Task: estimate the transition-state theory on optB88-vdW//r2SCAN+rVV10 result for the reaction Ru(EtCp)(NC4H4) → C11H12NRu* + H* (by C-H scission, on the surface's metal atoms; Ru(EtCp)(NC4H4) = (ethylcyclopentadienyl)(pyrrolyl)ruthenium) at a full inhibitor layer of butanethiol (bound by BuSH → C4H9S* + ½ H2; 5.6 per nm²), less one molecule per cell, on bare TiN(100) slab (1.78 nm² cell, gas at 10 Pa) (remark: not checked against measurements; from a constrained structure, not a true saddle; the final products' energy is unknown; the reference layer relaxed to a lower form; with estimated vibrations).
Answer: base-10 logarithm of the per-site net rate in s⁻¹ at 150 °C, assuming no competing reactions -45.7, base-10 logarithm of the per-site net rate in s⁻¹ at 250 °C, assuming no competing reactions -37.1 and base-10 logarithm of the per-site net rate in s⁻¹ at 350 °C, assuming no competing reactions -31.3